At the optB88-vdW level, the (1 1 0) TiHfCN surface (P4/mmm) (8.8 Å thick layer) shows a work function of 3.4 eV.

According to DFT-PBEsol, a thin film exposing the (010) face of chromium boride (Cr2B) (around 7 Å in thickness) has a work function of 4.1 eV.

According to DFT-r2SCAN, the (010) surface of CoPt2Ge4 (C2/m) (8.3 Å film) has a work function of 4.6 eV.

According to DFT-r2SCAN, the (1 1 0) intermetallic MnRhPtAl surface (F-43m) (8.6 Å thick layer) has a work function of 4.8 eV.

According to HSE03, the (1 0 0) face of tantalum niobium tungsten silicide (TaNbWSi6) (Fmm2) (6.9 Å thick layer) has a work function of 4.1 eV.

At the DFT-r2SCAN level, the (1 1 0) intermetallic HfZrAg surface (I4mm) (6.8 Å thick layer) shows a work function of 3.7 eV.

According to DFT-PBEsol, the (11-20) face of lithium cerium copper phosphide (LiCeCu2P2) (P-3m1) (7.9 Å thick layer) has a work function of 3.4 eV.

According to AM05, the (10-10) surface of Ti6Ga2As (P-62m) (12.1 Å film) has a work function of 3.6 eV.

According to optB88-vdW, the (1 1 1) intermetallic CoPt3 surface (Pm-3m) (4.4 Å thick layer) has a work function of 5.6 eV.

According to r2SCAN+rVV10, the (001) surface of Au2Cu (I4/mmm) (5.7 Å film) has a work function of 5.0 eV.

According to DFT-HSE06, the (1 0 1) face of hafnium niobium silicide (HfNb2Si2) (P4/mbm) (10.8 Å thick layer) has a work function of 3.6 eV.

According to DFT-r2SCAN, the (001) surface of Sc5Rh6Ga (Immm) (6.7 Å film) has a work function of 4.2 eV.